[SevenNet-0 (machine-learned potential)] trigonal Cu2TiN2 (No. 164) (remark: without LO-TO splitting): highest phonon wavenumber at q = 0 (without LO–TO splitting) = 479 cm-1
[DFT-PBEsol] orthorhombic ordered Mg0.75Cd0.25F2 (No. 65) (remark: without LO-TO splitting): highest phonon wavenumber at q = 0 (without LO–TO splitting) = 509 cm-1
[r2SCAN+D3(BJ)] triclinic NaC9H7O7 (No. 2) (remark: without LO-TO splitting): highest phonon wavenumber at q = 0 (without LO–TO splitting) = 3586 cm-1
[PET-OMat-S+D3(BJ) (machine-learned potential)] C5H4N2O2 (P21/m) (remark: without LO-TO splitting): highest phonon wavenumber at q = 0 (without LO–TO splitting) = 3180 cm-1
[DFT-PBEsol] trigonal ScBN2 (No. 156) (remark: without LO-TO splitting): highest phonon wavenumber at q = 0 (without LO–TO splitting) = 1064 cm-1
[DFT-PBEsol] tetragonal MnCo2Pt9 (No. 123) (remark: without LO-TO splitting): highest phonon wavenumber at q = 0 (without LO–TO splitting) = 216 cm-1
[DFT-PBEsol] tetragonal Ca2TaPt4Si3 (No. 115) (remark: without LO-TO splitting): highest phonon wavenumber at q = 0 (without LO–TO splitting) = 368 cm-1
[SOGGA] rock-salt YN (Fm-3m), -1.6% biaxial strain in the (110) plane (remark: without LO-TO splitting): highest phonon wavenumber at q = 0 (without LO–TO splitting) = 253 cm-1
[DFT-PBEsol] monoclinic Ag2HgSiS3Te (No. 8) (remark: without LO-TO splitting): highest phonon wavenumber at q = 0 (without LO–TO splitting) = 494 cm-1
[BEEF-vdW] trigonal RbCuGeF6 (No. 149) (remark: without LO-TO splitting): highest phonon wavenumber at q = 0 (without LO–TO splitting) = 538 cm-1
[rVV10] C12H12S4 (P21/c), at 8 GPa (remark: doubtful: the cell isn't fully relaxed; without LO-TO splitting): highest phonon wavenumber at q = 0 (without LO–TO splitting) = 3082 cm-1
[PET-MAD-S 1.6 (machine-learned potential)] rhombohedral Al3B2P3As2 (No. 160) (remark: without LO-TO splitting): highest phonon wavenumber at q = 0 (without LO–TO splitting) = 730 cm-1
[DFT-PBEsol] tetragonal NiAg6 (No. 139) (remark: without LO-TO splitting): highest phonon wavenumber at q = 0 (without LO–TO splitting) = 220 cm-1
[PET-OMat-S (machine-learned potential)] CdSnS2 (Pmmm) (remark: without LO-TO splitting): highest phonon wavenumber at q = 0 (without LO–TO splitting) = 232 cm-1
[MEAM (force field)] tetragonal Co2FeNi3 (No. 123) (remark: without LO-TO splitting): highest phonon wavenumber at q = 0 (without LO–TO splitting) = 299 cm-1
[DFT-PBEsol] rhombohedral Cu3S2Se (No. 160) (remark: without LO-TO splitting): highest phonon wavenumber at q = 0 (without LO–TO splitting) = 334 cm-1